DFT results

| Formula | Space group | Case | Functional | Remark | Result |
|---|---|---|---|---|---|
| 4H-carborundum | #186 | Ti replacing C, 4H polytype, hexagonal (h) C site, charge +1, 1 unpaired electron, Ti relaxed off the site, like an interstitial beside a vacancy, no free-carrier scattering, 1e20 defects/cm³ | r2SCAN + T-matrix and Boltzmann transport | this method missed its lab check on dopants that give free carriers; leaves out scattering by the defect's spin or reorientation | mean phonon-defect scattering rate from the mass change alone (2 THz) 0.12 ns⁻¹; mean phonon-defect scattering rate from the mass change alone (3 THz) 0.72 ns⁻¹; mean phonon-defect scattering rate from the mass change alone (4 THz) 2.8 ns⁻¹; mean phonon-defect scattering rate from the mass change alone (6 THz) 28 ns⁻¹; mean phonon-defect scattering rate from the mass change alone (8 THz) 110 ns⁻¹; mean phonon-defect scattering rate from the mass change alone (12 THz) 40 ns⁻¹ |
| 3R-moly disulfide | #160 | Ag replacing Mo, in the growth that favours it most, with chemical potentials relative to the elements of -0.12 eV for Ag and -2.82 eV for Mo | r2SCAN+rVV10 with HSE06 band edges | a lower state may be missing; an unsure finite-size correction; not checked against measurements | formation energy with Fermi level at valence band top (charge -3) 7.56 eV |
| α-cristobalite SiO2(101) with 4.9 single silanols per nm² | - | reaction O-WF5* + Me2NNH2 → O-WF4(NHNMe2)* + HF (co-reactant's ligand exchange; following O-H* + WF6 → O-WF5* + HF; the grafted W is bonded to one O of the surface), 1.63 nm² cell | transition-state theory on RPBE//r2SCAN+rVV10 | r2SCAN+rVV10 missed its lab check on barriers | log10 of the rate constant of crossing the barrier in s⁻¹ (from the adsorbed state, 100 °C) -12.7; log10 of the rate constant of crossing the barrier in s⁻¹ (from the adsorbed state, 200 °C) -7.8; log10 of the rate constant of crossing the barrier in s⁻¹ (from the adsorbed state, 300 °C) -4.6; log10 of the rate constant of crossing the barrier in s⁻¹ (from the adsorbed state, 400 °C) -2.4 |
| B on Si's site with added H near the interface of pseudomorphic Si0.75Ge0.25 on Si(001) | - | 7.5 Å into the Si from interface 1 | DFT-r2SCAN | one site in one model; the passivant doesn't stay bonded at the defect; not checked against measurements | binding energy (positive if bound) relative to a free H atom (charge -1 before and after) 0.47 eV |
| Ge-doped InAlP2 (P-4m2, 1.4×10²¹ cm⁻³, 12.5% of Al sites substituted) | - | ordered alloy, periodic array of neutral dopants, at the undoped r2SCAN lattice, no spin-orbit coupling | TASK on r2SCAN geometries | not checked against measurements; one dopant per cell can't show mixed charge states | number of free carriers per dopant in the host's bands 0.00 |
| first intermediate in the aqueous cleavage of the Si-N bond of Si(NHSiH3)2(NH2)-NH2 (a cluster model of silicon nitride) by HO2⁻ (keeping its O-O bond) | - | 3 further explicit waters, etchant at 1 mol/L, associative path; at this point: adduct | ωB97M-V/SMD//B3LYP-D4 | - | Si-N Wiberg bond order (bond to the leaving group) 0.72; intrinsic atomic orbital charge on the central Si 1.68 e; intrinsic atomic orbital charge on the leaving N -0.99 e; Si-O Wiberg bond order (new bond) 0.37 |
| oxygen vacancy near the HfO2/Ge(001) interface | - | 5.7 Å into the amorphous HfO2 from interface 1, the upper (001) face of Ge against HfO2, at a site bonded to 3 Hf, Fermi level at the VBM of Ge, against O2 molecules | HISS | one site in one model; a lower structure may be missing; not checked against measurements | formation energy (charge +2) 1.56 eV |
| zircon (ZrSiO4) | - | F replacing O, net spin 1 μB at charge 0 and 0 μB at charge -1, in a metastable form at charge 0 | HSE06 + one-dimensional multiphonon theory | one charge is never the lowest (negative U); near or past the s-wave limit, so it only shows fast capture; such values missed their lab check badly, and real capture can be far faster | direct multiphonon capture cross-section at 300 K (electron capture at charge 0) 2.1e-14 cm²; direct multiphonon capture cross-section at 150 K (electron capture at charge 0) 3.1e-14 cm²; direct multiphonon capture cross-section at 450 K (electron capture at charge 0) 1.6e-14 cm²; direct multiphonon capture coefficient at 300 K (electron capture at charge 0) 1.2e-07 cm³/s; activation energy of the capture cross-section near 300 K (electron capture at charge 0) -0.02 eV |
| β-Ga2O3 | C2/m | Al on Ga's site next to Zn on Ga's site, charge 0, spin 1/2, on the Ga site with 4 O at a mean 1.84 Å and the Ga site with 6 O at a mean 2.00 Å, about C1 symmetry, nucleus: Ga with 4 O at 1.81 to 1.91 Å, 1.91 Å from the atom with the most spin | DFT-HSE06 | the isotropic part lacks core polarization | principal ⁶⁹Ga hyperfine value (smallest in size) -63.3 MHz; principal ⁶⁹Ga hyperfine value (middle in size) -65.0 MHz; principal ⁶⁹Ga hyperfine value (largest in size) -67.6 MHz |
| hexagonal Ti3SiC2 (titanium carbosilicide) | #194 | Be replacing Ti, the lowest of the inequivalent sites | RPBE on r2SCAN geometries | not checked against measurements | solution energy (against bulk Be and bulk Ti) 2.78 eV |
| Si–Si bond rupture in aqueous medium with OH⁻ as the etching species (silicon represented by the cluster Si(SiH3)F2–SiH3) | - | 1 further explicit water, etchant at 1 mol/L, an alternative to the lowest path found, associative path | ωB97M-V/SMD//B3LYP-D4 | this method missed its lab check; rough, as a constrained structure stands in for a saddle; with so few waters the barrier may be far off | Gibbs energy barrier at 25 °C (largest rise from the reactants or any minimum reached first) 42.5 kJ/mol |
| SiH3SiH2 adsorbed on Si-terminated CoSi2(111) precovered with 2.7 (Cp) per nm² | - | 1.49 nm² cell | r2SCAN+rVV10//rev-vdW-DF2 | the same calculation in rev-vdW-DF2 missed its lab check on clean surfaces; the layer rearranges into a higher form than its reference, and a lower one may exist; a bond is so stretched that an adsorbate may be little more than its pieces; the search may have missed a lower arrangement of the layer; the clean surface was searched harder than the layer; the clean surface's cell may differ in width | change in adsorption energy from the clean surface (positive if weaker) 1.45 eV |
| β-Si3N4(0001) with surface densities of 6.0 nm⁻² for NH2 and 6.0 nm⁻² for NH | - | band of the scissor of NH2 bonded to Si (3 modes per cell) at the reacting site after the step N-H* + HfBr4 → N-HfBr3* + HBr, 1.5 nm² cell | rev-vdW-DF2 | such values missed their lab check in r2SCAN+rVV10; the product may have lower forms | harmonic wavenumber (intensity-weighted mean) 1521 cm-1 |
| monoclinic ZrO2(-111) hydroxylated to 4.5 bridged OH groups/nm² | - | surface O atom (bonded to 2 H and Zr; donating an H bond to Se; 1.0 Å above the adsorbate-free surface's top heavy atom) beside reacted H2Se (split into HSe (on Zr) and H (on O)), coverage 0.75 per nm² | HSE06 ΔSCF on r2SCAN+rVV10 geometries | its lab check passed, but had no case like this; other products may be lower | core-level O 1s binding energy (from the vacuum level of the adsorbate-free surface, calibrated to one measured line) 538.09 eV; core-level O 1s binding-energy shift (relative to the substrate's own line) 3.46 eV |
| CdTe (cadmium(II) telluride) | - | Ni replacing Cd, net spin 2 μB at charge 0 and 1 μB at charge -1 | DFT-HSE06 | - | mass-weighted displacement ΔQ between the charge states (0/-1) 3.55 amu^½ Å; largest displacement of an atom between the charge states (0/-1) 0.11 Å |
| the aqueous cleavage of the Si-O bond of Si(CH3)2(OH)-OSi(OH)3 (a cluster model of a low-k organosilicate) by water (helped by NH3) | - | 3 further explicit waters, etchant at 1 mol/L, associative path | PBE0-D3(BJ)/SMD//B3LYP-D4 | this method missed its lab check | Gibbs energy barrier at 25 °C (largest rise from the reactants or any minimum reached first) 87.9 kJ/mol; log10 of the Eyring rate per bond in s⁻¹ (25 °C, 1 mol/L of etchant) -2.6 |
| an O vacancy holding one H in amorphous In-Sn oxide (In:Sn = 5:1) | - | Fermi level at the conduction band minimum, against ½O2 and ½H2 | DFT-HSE06 | a learned potential made the glass; not checked against measurements | standard deviation over sites of the formation energy (charge +1) 0.48 eV |
| clean Cu(100) surface | - | surface Cu atom (bonded to 8 Cu, and to 2 C of the adsorbate; 0.1 Å above the adsorbate-free surface's top heavy atom) beside intact adsorbed acetylacetone (enol), coverage 0.99 per nm² | RPBE ΔSCF on r2SCAN+rVV10 geometries | its lab check passed, but had no case like this | core-level Cu 2p3/2 binding energy (from the Fermi level, calibrated to one measured line) 932.68 eV; core-level Cu 2p3/2 binding-energy shift (relative to the substrate's own line) -0.13 eV |
| gas-phase ligand exchange Ti(CH3)2Cp2 + Si2H6 → TiH(CH3)Cp2 + CH3SiH2SiH3 | - | - | ωB97M-V//ωB97X-D3(BJ) | - | Eckart tunneling factor at the highest transition state (100 °C) 1; Eckart tunneling factor at the highest transition state (200 °C) 1; Eckart tunneling factor at the highest transition state (300 °C) 1; Eckart tunneling factor at the highest transition state (400 °C) 1 |
| AlH(CH3)2_ad on the CoAl(110) facet terminated by both Al and Co and already bearing Cl adatoms at an areal density of 6.6 nm⁻² | - | 0.91 nm² cell | optB88-vdW//rev-vdW-DF2 | the same calculation in rev-vdW-DF2 missed its lab check on clean surfaces | adsorption energy (negative if bound) -1.99 eV |
| amorphous 3:1:2 indium-gallium-zinc oxide | - | O atom (bonded to 3 In and 1 Ga; 3.31 Å from the defect) at an O vacancy holding two H (charge 0; as two H on metals; the missing O was bonded to 1 In and 2 Zn; nearest metals Zn at 2.0 Å, In at 2.0 Å, Zn at 2.3 Å, In at 3.2 Å and Ga at 3.5 Å) | DFT-r2SCAN | not checked against measurements; a learned potential made the glass; with the core hole its sign may differ | initial-state O 1s binding-energy shift (relative to its element's mean in the defect-free film) 0.03 eV; initial-state O 1s binding-energy shift (relative to the same atom without the defect) -0.13 eV |
| Si4O5N2 on Si(001) | - | Si dangling bond (backed by three Si, a centre of the Pb family) with added SH near the interface, 0.9 Å into the Si from interface 1 | DFT-r2SCAN | one site in one model; one charge is only metastable; a lower structure may be missing; the passivant also bonds to other atoms; the same calculation in HSE06 missed its lab check | transition level above valence band of Si (+1/0) -1.68 eV |
| amorphous Ga-Zn oxide (Ga:Zn = 1:1) | - | O atom (bonded to 2 Ga and 1 Zn; 2.68 Å from the defect) at interstitial H (charge -1; as H on metal; nearest metals Ga at 1.6 Å, Ga at 2.5 Å, Zn at 2.7 Å, Ga at 2.8 Å and Zn at 3.0 Å) | LAK on r2SCAN geometries | such values missed their lab check; a learned potential made the glass; usually not the lowest form at this charge; includes a lasting rearrangement of the glass; the sign means little, as η is near 1 | quadrupole coupling C_Q of ¹⁷O -5.26 MHz |
| amorphous 1:1:4 indium-gallium-zinc oxide | - | O atom (bonded to 2 In and 2 Zn; 3.03 Å from the defect) at interstitial H (charge -1; as a hydroxyl; nearest metals Zn at 2.4 Å, Ga at 2.6 Å, Zn at 2.6 Å, Ga at 2.7 Å and Zn at 2.8 Å) | DFT-r2SCAN | such values missed their lab check; a learned potential made the glass; the structure isn't a minimum in HSE06; it may ionize in a larger cell; metals trap two of the electrons, and in HSE06 such forms are almost never as stable as charge +1; includes a lasting rearrangement of the glass | quadrupole coupling C_Q of ¹⁷O -2.29 MHz; field-gradient asymmetry η 0.38 |
| monoclinic hafnium(IV) oxide | - | vacancy-S pair (V_{O}–S_{O}), charge +1, spin 1/2, on the O site with 3 Hf at a mean 2.08 Å and the O site with 3 Hf at a mean 2.08 Å, about C1 symmetry, nucleus: S with 4 Hf at 2.37 to 2.94 Å, part of the defect, 3.82 Å from the atom with the most spin | PBEsol on HSE06 geometries | - | quadrupole coupling eQVzz/h of ³³S 8.46 MHz; net spin on the atom (in its Voronoi cell) 0.077 electrons |
| cubic Al3GaP4 | #215 | Pt interstitial, an ordered alloy | DFT-r2SCAN | - | distance from the Pt atom to its nearest neighbour, P (charge +2) 2.17 Å; distance from the Pt atom to its nearest neighbour, P (charge +1) 2.25 Å |
| clean Ru(0001) surface | - | band of the W-F stretch of F bonded to W (one mode per cell) at the reacting site after the step WF4* → WF3* + F* (earlier: WF6 dissociates at its bond to F, then the fragment gives F to the face), 1.0 nm² cell | r2SCAN+rVV10 | the product may have lower forms | mean length of the stretching bonds 1.882 Å; Cartesian force constant between the bond's two atoms (along the bond) 24.2 eV/Å² |
| pristine InP(110) | - | Si atom (bonded to N and 3 C; one of 2 alike) of intact adsorbed SiMe3(NHSiMe3), coverage 0.68 per nm² | HSE06 ΔSCF on r2SCAN+rVV10 geometries | its lab check passed, but had no case like this | core-level Si 2p3/2 binding energy (from the vacuum level of the adsorbate-free surface, calibrated to one measured line) 106.08 eV |
| scandium-doped tetragonal ZrO2 (space group P42/nmc) with Sc on 12.5% of its cation sites and compensating vacancies on 3.12% of its O sites | - | clamped to the polar phase's (001) plane at -2% biaxial strain, in its own lowest orientation, one quasi-random Zr28Sc4O62 cell | r2SCAN+rVV10 | - | effective coordination number of Sc 6.3; mean bond length of Sc 2.144 Å; effective coordination number of Zr 6.8; mean bond length of Zr 2.152 Å; effective coordination number of O 3.5; mean bond length of O 2.151 Å |
| polar orthorhombic (Pca21) HfO2 with C on 1.56% of the anion sites and compensating vacancies on 1.56% of the O sites | - | stress-free, Hf32CO62 cell | r2SCAN+rVV10 | - | volume per cation site 33.23 Å³; mean polar displacement of the anions from their fluorite sites 0.253 Å |
| In2O3 with an amorphous structure | - | In atom (bonded to 5 O; 3.31 Å from the defect) at interstitial H (charge -1; as H on metal; nearest metals In at 1.9 Å, In at 2.0 Å, In at 2.9 Å, In at 3.3 Å and In at 3.4 Å) | DFT-r2SCAN | not checked against measurements; a learned potential made the glass; the structure isn't a minimum in HSE06; usually not the lowest form at this charge; without the cell's charged background, about 0.2 eV higher per unit of positive charge; with the core hole its sign may differ | initial-state In 1s binding-energy shift (relative to its element's mean in the defect-free film) -0.19 eV; initial-state In 1s binding-energy shift (relative to the same atom without the defect) -0.08 eV |
| bare HfN(100) following fluorine adsorption, 1.2 × 10¹⁴ cm⁻² F added | - | reaction F(g) → F(surface), 0.81 nm² cell | RPBE//r2SCAN+rVV10 | not checked against measurements | mean reaction energy (from zero up to this coverage) -5.98 eV |